{"formula": "rhombohedral ScCu4P2 (scandium copper phosphide)", "sg": "R-3m", "xc": "r²SCAN", "wavelength (dip in reflectance) [nm]": 510, "reflectance (dip in reflectance) [%]": 43}
{"formula": "monoclinic BiIn2SbTe4", "sg": "P2/m", "xc": "r2SCAN+rVV10", "wavelength (dip in reflectance) [nm]": 570, "reflectance (dip in reflectance) [%]": 62}
{"formula": "tetragonal intermetallic SrIr2Sn2", "sg": "I4/mmm", "xc": "r²SCAN", "wavelength (dip in reflectance) [nm]": 480, "reflectance (dip in reflectance) [%]": 39}
{"formula": "Ba3CrN3", "sg": "P63/m", "xc": "r²SCAN", "wavelength (dip in reflectance) [nm]": 420, "reflectance (dip in reflectance) [%]": 19}
{"formula": "hexagonal intermetallic Ca3Mg3InGa2", "sg": "P-62m", "xc": "r²SCAN", "wavelength (dip in reflectance) [nm]": 540, "reflectance (dip in reflectance) [%]": 59}
{"formula": "VMoRu2", "sg": "P4/mmm", "xc": "r²SCAN", "wavelength (dip in reflectance) [nm]": 520, "reflectance (dip in reflectance) [%]": 63}
{"formula": "tetragonal intermetallic TaNb2", "sg": "I4/mmm", "xc": "r²SCAN", "wavelength (dip in reflectance) [nm]": 580, "reflectance (dip in reflectance) [%]": 47}
{"formula": "Na4CdTl3", "sg": "P-4m2", "xc": "r²SCAN", "wavelength (dip in reflectance) [nm]": 440, "reflectance (dip in reflectance) [%]": 66}
{"formula": "tetragonal intermetallic ScHfGa6", "sg": "P4/mmm", "xc": "r²SCAN", "wavelength (dip in reflectance) [nm]": 690, "reflectance (dip in reflectance) [%]": 59}
{"formula": "LaYGe3", "sg": "Cmcm", "xc": "r²SCAN", "wavelength (dip in reflectance) [nm]": 470, "reflectance (dip in reflectance) [%]": 46}
{"formula": "tetragonal intermetallic CoAl2", "sg": "P4/mmm", "xc": "r²SCAN", "wavelength (dip in reflectance) [nm]": 590, "reflectance (dip in reflectance) [%]": 29}
{"formula": "tetragonal intermetallic ZrRu5Ga4", "sg": "P4/mmm", "xc": "r²SCAN", "wavelength (dip in reflectance) [nm]": 720, "reflectance (dip in reflectance) [%]": 37}
{"formula": "Zr2TiNbN", "sg": "P4/mmm", "xc": "r²SCAN", "wavelength (dip in reflectance) [nm]": 440, "reflectance (dip in reflectance) [%]": 48}
{"formula": "SrIrAgGe", "sg": "P4/nmm", "xc": "r²SCAN", "wavelength (dip in reflectance) [nm]": 490, "reflectance (dip in reflectance) [%]": 38}
{"formula": "rhombohedral intermetallic CaSc3Pd8", "sg": "R3m", "xc": "r²SCAN", "wavelength (dip in reflectance) [nm]": 480, "reflectance (dip in reflectance) [%]": 56}
{"formula": "tetragonal intermetallic LaAuZnGa2", "sg": "I-4m2", "xc": "r²SCAN", "wavelength (dip in reflectance) [nm]": 670, "reflectance (dip in reflectance) [%]": 49}
{"formula": "monoclinic CO5Sc5", "sg": "C2/m", "xc": "r²SCAN", "wavelength (dip in reflectance) [nm]": 720, "reflectance (dip in reflectance) [%]": 6}
{"formula": "orthorhombic intermetallic MoRu3", "sg": "Pmm2", "xc": "r²SCAN", "wavelength (dip in reflectance) [nm]": 610, "reflectance (dip in reflectance) [%]": 66}
{"formula": "Ba4CaMg3", "sg": "Pmmm", "xc": "r²SCAN", "wavelength (dip in reflectance) [nm]": 460, "reflectance (dip in reflectance) [%]": 45}
{"formula": "hexagonal LaNbB4 (lanthanum niobium boride)", "sg": "P6/mmm", "xc": "r²SCAN", "wavelength (dip in reflectance) [nm]": 530, "reflectance (dip in reflectance) [%]": 53}
{"formula": "monoclinic CaY5Sb6 (calcium yttrium antimonide)", "sg": "C2/m", "xc": "r2SCAN+rVV10", "wavelength (dip in reflectance) [nm]": 520, "reflectance (dip in reflectance) [%]": 31}
{"formula": "hexagonal intermetallic Zr6RhGa2", "sg": "P-62m", "xc": "r²SCAN", "wavelength (dip in reflectance) [nm]": 530, "reflectance (dip in reflectance) [%]": 53}
{"formula": "monoclinic Y5Pt2Ge5 (yttrium platinum germanide)", "sg": "C2/m", "xc": "r²SCAN", "wavelength (dip in reflectance) [nm]": 490, "reflectance (dip in reflectance) [%]": 42}
{"formula": "hexagonal intermetallic Ti3Ni2Zn3", "sg": "P-62m", "xc": "r²SCAN", "wavelength (dip in reflectance) [nm]": 480, "reflectance (dip in reflectance) [%]": 48}